Calculated properties

| Formula | Space group | System | Theory | Remark | Result |
|---|---|---|---|---|---|
| BaPdS2 | Cmcm | neutral Va_Ba, Ba-rich | r2SCAN+rVV10 | - | formation energy 6.59 eV |
| 2H-WS2 | P63/mmc | Cl on S's site next to a vacancy of W | DFT-r2SCAN | Cl_S–v_W(-3) may not be converged; at or just beyond a band edge in HSE06 | transition level above valence band (-2/-3) 1.27 eV |
| (0 1 0) CaBi2 surface | Cmcm | Bi-terminated, with Ca beneath | r2SCAN+rVV10 | - | work function 3.56 eV |
| fluorite-type CoSi2 | Fm-3m | dilute Y solute | DFT-r2SCAN | it replaces Si | heat of solution at saturation 3.94 eV; change of volume 16.6 Å³ per solute atom |
| Li2Pt(IO3)6 | P3 | Mg_Li, site 1a at 0 0 0, in equilibrium with the phases into which the crystal would decompose | r2SCAN with HSE06 band edges | - | formation energy with Fermi level in mid gap 0.33 eV |
| Ca3HfZr2N6 | C2/m | (11-2) surface, ending in 3 N over Ca3HfZr2, from the bulk band edges | DFT-HSE06 | - | electron affinity 2.42 eV |
| (1 0 3) Ba2ZnF6 surface | I4/mmm | terminated by a half layer of F, with F and F beneath, from the bulk band edges | DFT-r2SCAN | - | electron affinity 1.56 eV |
| (0 0 1) Y2IrPtIn4 surface | Amm2 | Y-terminated, with 2 In and Ir beneath | DFT-r2SCAN | - | work function 3.36 eV |
| Ba<sub>4</sub>In<sub>2</sub>Te<sub>2</sub>Se<sub>5</sub> | P4/mbm, tetragonal | substitutional Nd on the In site | r2SCAN+rVV10 with HSE06 band edges | further charges may be stable | unpaired electrons outside 4f shells (charge +1) 1; unpaired electrons outside 4f shells (charge 0) 0.00 |
| 4H-SiC | - | C_Si–N_C center | DFT-HSE06 | - | binding energy (positive if they attract) (Fermi level at the valence band's top) 0.06 eV; binding energy (positive if they attract) (Fermi level at mid-gap) 0.06 eV; binding energy (positive if they attract) (Fermi level at the conduction band's bottom) 1.73 eV; binding energy (positive if they attract) (between neutral defects) 1.43 eV |
| (1 0 1) MgNiSnO4 surface | Imma | terminated by a half layer of Ni, with Mg beneath, from the bulk band edges | DFT-HSE06 | - | ionization potential 5.00 eV |
| (10-11) alpha-Co surface | P63/mmc | Co-terminated, with Co beneath | DFT-r2SCAN | - | tensile surface stress averaged over directions 1.8 N/m |
| LaMg3 | Fm-3m | (110) surface, ending in LaMg3 over LaMg3 | DFT-r2SCAN | - | surface energy 0.91 J/m2 |
| (1 1 0) B1 BaTe surface | - | terminated by a half layer of BaTe, with BaTe beneath | r2SCAN+rVV10 | - | calculated gap at face 1.91 eV |
| lithiowodginite (LiTa3O8) | - | Va_Li, in the growth that favours it most | r2SCAN with HSE06 band edges | further charges may be stable | formation energy with Fermi level in mid gap 0.85 eV |
| ordered Sr0.8Ca0.2O | I4/m | Li_Ca, in the growth that favours it most | r2SCAN with HSE06 band edges | further charges may be stable | formation energy with Fermi level at valence band top (charge +1) 1.68 eV; formation energy with Fermi level at valence band top (charge 0) 1.63 eV; formation energy with Fermi level at valence band top (charge -1) 2.50 eV |